SevenNet-0 (machine-learned potential) gives Hf substituting for La in NaCaLaF6 in P3 (1 in 6) a substitution energy of 1.94 eV.
HSE06 gives the Hf_{Nb} defect in Ti2NbSn in P4_2/mmc (1-in-8 replacement) a substitution energy of 0.08 eV.
SG4 gives S substituting for Se (next to 3 Cu and 1 Ge) in orthorhombic Cu2GeSe3 in Imm2 (1 in 15) (remark: doubtful: it includes the strain energy of another functional's geometry) a substitution energy of -0.22 eV.
HSE06 gives the Zn_{Cd} defect (site 3 of 3) in CuCd6InO8 in P-42m (1-in-12 replacement) a substitution energy of -1.01 eV.
PET-OMat-S (machine-learned potential) gives Li substituting for Ag (site 3 of 3) in Ag5Cu2 in I4/mmm (1 in 25) a substitution energy of -0.61 eV.
HSE06 predicts that the Ge_{Ga} defect (site 3 of 5) in InGa5As4Sb2 in Pmm2 (1-in-10 replacement) has a substitution energy of 1.43 eV.
PBEsol predicts that the Hg_{Zn} defect in Ni2AuZn in P4/mmm (1-in-8 replacement) has a substitution energy of 1.07 eV.
r2SCAN predicts that Te substituting for I (3-fold site) in RbBeI3 in C2/m (1 in 18) has a substitution energy of 1.74 eV.
r2SCAN predicts that the C_{O} defect (next to 1 In and 2 Ta) in wolframite-type indium tantalate (1-in-16 replacement) has a substitution energy of 8.33 eV.
HSE06 gives the Sb_{Ge} defect in La3GeSe2 in C2/m (1-in-5 replacement) a substitution energy of -0.65 eV.
HSE06 predicts that the P_{Se} defect (next to 2 Pb and 3 Sn) in PbSnSSe in Cm (1-in-6 replacement) (remark: doubtful: it includes the strain energy of another functional's geometry) has a substitution energy of 1.94 eV.
HSE06 gives the S_{Te} defect (site 1 of 3) in a sheet of WMoSeTe3 (1-in-18 replacement) (remark: doubtful: it includes the strain energy of another functional's geometry) a substitution energy of -1.03 eV.